Simulation summary

Cu2CdSiSe2S2 (space group Pmn2_1), temperature: 300; DFT (r2SCAN); lattice contribution to the c-axis thermal conductivity at room temperature from Boltzmann transport theory at the r2SCAN level 3.20 W/m-K
Ca3Bi2Te6 (space group R-3m); G0W0@r2SCAN, with spin-orbit coupling where it matters, at 300 K; hole DOS effective mass (G0W0) 1.46 m0
KTa3O8 (space group P21/c); Boltzmann equation in r2SCAN; r2SCAN BTE coherent share of κ_lat at room temperature 26.35 %; lattice thermal conductivity anisotropy κ_max/κ_min at room temperature (r2SCAN) 2.17; κ_lat along the lowest-conductivity axis (T = 300 K, r²SCAN) 1.46 W/m-K; r2SCAN average phonon linewidth-to-frequency ratio at room temperature 2.4 %; average κ_L at room temperature (BTE, r2SCAN) 2.12 W/m-K
NdTiTaO6 (space group Pna2_1); r2SCANh; static relative permittivity 51 [experiment: NdTiTaO6 (phase not stated): static permittivity = 43.1 (ceramic, microwave frequency)]
Sc3Al5O12 (space group Ia-3d); DD-r2SCANH; computed bandgap 7.2 eV
BiScO3 (111) (space group C2/c); DFT (r2SCAN); ionization energy 5.5 eV
zinc-blende HgSe (space group F-43m); r2SCAN+rVV10; net magnetization 0.0 μ_B/atom
cubic Lu2O3; an optimally tuned hybrid with spin-orbit coupling; computed bandgap 6.3 eV [experiment: band gap = 5.8 eV (cubic)]
orthorhombic CaHfO3 (space group Pnma); a learned potential, Reuss's bound at 300 K, on a structure that the potential relaxed and DFT didn't; Reuss bulk modulus at room temperature from a machine-learning interatomic potential 165.8 GPa
Nb2Te (space group C2/m); r2SCAN, from the Fermi surface; average unscreened plasma frequency 2.15 eV
AlSb; phonons at Γ and the response to a field (r2SCAN+rVV10); ε_s (AMSET input) 11.4; effective polar-optical-phonon (POP) energy 42 meV
Ti3ZnN (space group P4/mbm); DFT (r2SCAN); net magnetization 0.0 μ_B/atom
Zr6MnZn5 (space group P4/mmm), wavelength: 555, thickness: 200; DFT (r2SCAN); smallest eigenvalue of the plasma frequency tensor 0.78 eV; principal plasma energy ratio ħω_p,mid/ħω_p,max 1; R(555 nm) 53 %; −ε_1/ε_2 at 555 nm 0.00; L* value 78.1; CIELAB a* 0.00
Pd5ZnP (space group P4/mmm), (101) surface; DFT (r2SCAN); surface energy σ 1.5 J/m^2
Sc2SbTe (space group R-3m); r2SCAN+rVV10; bulk modulus B_0 70 GPa
MgP4 (space group P2_1/c); DFT (r2SCAN); lattice thermal conductivity along the most conductive direction at room temperature (BTE, r2SCAN) 9.18 W/m-K